Computed values

- Nb2V3Tl [Amm2]: r²SCAN-L (remark: doubtful: it includes the strain energy of another functional's geometry) energy of mixing ΔE_mix (reference states: V5Tl and Nb5Tl, both in space group Cmmm) 62.55 meV per atom
- tetragonal Y2Ni4Ga3Si [P-4m2]: HSEsol near-Fermi-level density of states (DOS, window half-width ≈ 0.4 eV) 0.462 states/eV per atom
- tetragonal PdGaAl (100) surface [I4mm], 10.0-Å-thick slab: r²SCAN+D3(BJ)-ATM surface formation energy 1.29 J/m2
- rhombohedral KAgF6 (11-20) surface [R-3m], 11.5-Å-thick slab: DFT (PBEsol) calculated direct gap E_g,dir 1.329 eV